r²SCAN gives GeIrO3 (space group No. 6) a volume of 10.3 Å³ per atom.
r²SCAN gives Ta2ON2 (space group Pnma) a volume of 10.0 Å³ per atom.